{"compound": "F–Ar pair (neutral atoms, isolated)", "system": "lowest-energy state found, with respect to the isolated atoms", "method": "scalar-relativistic CCSD(T)", "remark": "not checked against measurements", "interaction energy at a separation of 0.1 Å [eV]": 11922.6, "interaction energy at a separation of 0.125 Å [eV]": 8370.9, "interaction energy at a separation of 0.15 Å [eV]": 6175.7, "interaction energy at a separation of 0.2 Å [eV]": 3644.0, "interaction energy at a separation of 0.25 Å [eV]": 2292.6, "interaction energy at a separation of 0.3 Å [eV]": 1522.1}